Q: What does r²SCAN give for the Ba 3d XPS peak of hexagonal barium aluminate in No. 173 (reference: barium, in space group 229)?
A: The EB measured from E_VBM is 778.34 eV, the shift in binding energy is -2.16 eV, the core-level shift in the initial-state approximation is -4.47 eV and the final-state contribution to the CLS is 2.31 eV.

Task: estimate the HSE result for the O 1s XPS peak of vanadium dioxide(M1).
Answer: EB measured from E_VBM 527.14 eV

Task: estimate the r²SCAN result for the Ge 3d XPS peak of Ag₄HgGe₂S₇ in No. 9 (reference: germanium, in space group 227).
Answer: EB measured from E_VBM 30.05 eV, shift in binding energy 0.69 eV, core-level shift in the initial-state approximation 0.45 eV and final-state contribution to the CLS 0.24 eV

Task: estimate the HSE result for the As 3d5/2 XPS peak of CuAu-ordered GaAs₀.₅P₀.₅.
Answer: EB measured from E_VBM 39.94 eV

Task: estimate the r²SCAN result for the Mg 2p XPS peak of pseudobrookite magnesium dititanate (reference: magnesium, in space group 194).
Answer: EB measured from E_VBM 47.31 eV, shift in binding energy -2.19 eV, core-level shift in the initial-state approximation -4.20 eV and final-state contribution to the CLS 2.02 eV

Q: What does r²SCAN give for the O 1s XPS peak of zinc tungstate in No. 13 (reference: IrO2, in space group 136)?
A: The EB measured from E_VBM is 528.26 eV, the shift in binding energy is -1.74 eV, the core-level shift in the initial-state approximation is -3.03 eV and the final-state contribution to the CLS is 1.29 eV.

Q: What does HSE give for the O 1s XPS peak of Sr₂PtIrO₆ in No. 12?
A: The EB measured from E_VBM is 527.44 eV.

Q: What does HSE give for the Se 3d5/2 core level of GeAsSe in Pnna?
A: The EB measured from E_VBM is 52.58 eV.